alpha-Mg2GeO4
functional: DFT (r2SCAN)
shear modulus: 74 GPa
Young's modulus: 186 GPa
measured: shear modulus = 72 GPa (olivine, single crystal, 298 K, isotropic average)